Calculated properties

crystal	method	remark	result
Ir₃Si(101) contact on IrF₃(011̄2)	r2SCAN+rVV10 with HSE06 band edges	this method failed a lab check: a barrier's change between two metals on one substrate	Schottky barrier to the conduction band 2.45 eV; Schottky barrier to the valence band 0.785 eV
Pnma Ru4Si3(001) on Pm-3m NbIr3(100)	r2SCAN+rVV10	-	work of interfacial separation 4.99 J m-2; shortest interfacial contact distance 2.26 Å; Φ(Ru₄Si₃) − Φ(NbIr₃) -0.541 eV